Formula & Space group & Theory & Theoretical band gap [eV] \\
\hline
Pt3Pd5Si8 & Cm, no. 8 & DFT-PBE & 0.00 \\